Simulation summary

HSE12 predicts that EuPdP (space group P6_3/mmc) has a net magnetic moment of 2.32 μB/atom.
SOGGA11 gives Ba2Zn3TlSn4 (space group P-4m2) (remark: doubtful) a density of states within about 0.4 eV of the Fermi level of 0.283 states/eV per atom.
HSE06 predicts that the (11-20) surface plane of Ta2NbWC4 (space group R3m) (4.7 Å thick) has a work function of 4.24 eV.
HISS predicts that Li2MnTeO6 (space group C2) has a largest spin moment on one atom of 2.774 μB.